Calculated properties

Within DFT-r2SCAN, a suspended (100)-oriented film, 1.24 nm in thickness, of CoSi2 (space group Fm-3m) (9 atomic layers, both faces Si-terminated, with 7.1 H atoms/nm² adsorbed in an ordered layer on the top face, 300 K, current along [011]) (remark: not checked against measurements) is found to have a ballistic conductance per unit width for a Fermi level shift of -0.2 eV of 13.2 G₀/nm, a ballistic conductance per unit width for a Fermi level shift of -0.1 eV of 13.3 G₀/nm, a ballistic conductance per unit width for a Fermi level shift of +0.1 eV of 11.9 G₀/nm and a ballistic conductance per unit width for a Fermi level shift of +0.2 eV of 11.2 G₀/nm.
Within DFT-r2SCAN, a free-standing 1.06 nm thick (110) film of IrAl (space group Pm-3m) (5 atomic layers, with 7.9 F atoms/nm² adsorbed in an ordered layer on the top face, 300 K, current along [001]) (remark: not checked against measurements) is found to have a ballistic conductance per unit width for a Fermi level shift of -0.2 eV of 9.87 G₀/nm, a ballistic conductance per unit width for a Fermi level shift of -0.1 eV of 9.56 G₀/nm, a ballistic conductance per unit width for a Fermi level shift of +0.1 eV of 8.87 G₀/nm and a ballistic conductance per unit width for a Fermi level shift of +0.2 eV of 7.96 G₀/nm.